When the (001) facet of tetragonal perovskite SrZrO3 is calculated with r2SCAN, the surface energy per unit area is 1.28 J/m2.
When the (101) facet of GdRuO4 (space group Pca21) is calculated with r2SCAN (remark: may be polar), the surface energy per unit area is 0.93 J/m2.
We ran r2SCAN on the (100) facet of NaCuMn3Se4 (space group P-43m) (remark: perhaps lowered by a distortion) and found that its surface energy per unit area is 0.51 J/m2.
When the (111) facet of Na2HgGe (space group Cmcm) is calculated with r2SCAN+rVV10 (remark: perhaps lowered by a distortion), the surface energy per unit area is 0.52 J/m2.
When the (111) facet of Fe3GeH (space group Pm-3m) is calculated with r2SCAN, the surface energy per unit area is 1.23 J/m2.
We ran r2SCAN on the (111) surface of Mn4OsIr2Ga (space group Pmm2) and found that its surface energy per unit area is 2.30 J/m2.
When the (110) surface of Li5PS4Cl2 (space group Amm2) is calculated with r2SCAN, the surface energy per unit area is 0.29 J/m2.
We ran r2SCAN on the (110) facet of Mn2SiN3 (space group Cmc21) and found that its surface energy per unit area is 1.85 J/m2.
When the (110) surface of Cs10Rb2TiPb5Sn3S4 (space group P21/m) is calculated with r2SCAN+rVV10, the surface energy per unit area is 0.16 J/m2.
When the (100) facet of PdZnP2 (space group Pca21) is calculated with r2SCAN, the surface energy per unit area is 0.76 J/m2.
We ran r2SCAN+rVV10 on the (01-12) facet of Th3BiSb3 (space group R3c) and found that its surface energy per unit area is 1.16 J/m2.
We ran r2SCAN on the (310) facet of tetragonal PrVO4 (space group I41/amd) and found that its surface energy per unit area is 0.74 J/m2.